r2SCAN meta-GGA gives an extra Mn atom in amorphous Al2O3 (charge +1, mean over cells' lowest sites) (remark: this method missed its lab check; a learned potential made the glass; charge or spin leaves the guest in some cells) a nearest-neighbor distance of Mn of 2.03 Å.